amorphous Si₃N₄ with NH₂ and NH surface densities of 4.3 and 4.3 nm⁻², respectively, surface Si atom (bonded to 3 N, and to C of the adsorbate; 0.9 Å below the adsorbate-free surface's top heavy atom) beside reacted C2H4 (inserted into a surface Si-N bond), coverage 0.86 per nm² | r²SCAN on r²SCAN+rVV10 geometries (remark: one small patch, and a learned potential made the glass; the surface is metastable, as it has a lower form; other products may be lower) | net Bader charge of the silicon atom in the ground state: 3.00 e | Bader atomic charge q(Si) in the core-hole final state, hole charge counted: 2.69 e